First-principles data

DFT (PBEsol) gives AlCrF5 in Immm a magnetic moment of 0.57 μ_B/atom.
WC predicts that tetragonal La2CoO4 in I4/mmm has a magnetic moment of 0.31 μ_B/atom.